Compound & Space group & Theory & Remark & Formation energy from the elements [eV/atom] \\
\hline
rhombohedral CdHgBe5S7 & R3m & DFT (r2SCAN) & - & -0.9 \\
tetragonal YScTa & I4mm & optB88-vdW & - & 0.2 \\
monoclinic KNa2TlBr2Cl2 & P2/m & DFT (PBEsol) & - & -1.6 \\
orthorhombic Zr2Ni2Sn & Cmmm & MACE-MPA-0 (machine-learned potential) & - & -0.6 \\
orthorhombic Na2GeBr4 & Cmmm & DFT (PBEsol) & - & -1.3 \\
CdMgZn3S2Te3 & Cm & DFT (PBEsol) & - & -0.6 \\
SnTiPtSe6 & R3 & rVV10 & - & -0.5 \\
orthorhombic Fr2Rb6TeSe3 & Fmm2 & DFT (PBEsol) & - & -1.0 \\
monoclinic Sb3GaP4 & Pm & DFT (PBEsol) & - & 0.1 \\
trigonal Ga2AlN2As & P3m1 & OFR2 & - & -0.5 \\
MgAcSnBr & R-3m & DFT (LDA) & doubtful: it includes the strain energy of another functional's geometry & -1.1 \\
rhombohedral MgZn3Si2S8 & R-3m & AM05 & doubtful: it includes the strain energy of another functional's geometry & -0.6 \\
Sc4P3Se & Pm-3m & optB86b-vdW & - & -1.6 \\
trigonal ordered Sn0.5Ge0.25Si0.25 & P3m1 & r2SCAN+rVV10 & doubtful: it includes the strain energy of another functional's geometry & 0.1 \\
orthorhombic lutetium orthoniobate (LuNbO4) & Cmc2_1 & MACE-MPA-0 (machine-learned potential) & - & -3.2 \\
rhombohedral Y2Ga2AlSb5 & R3m & DFT (r2SCAN) & - & -0.4 \\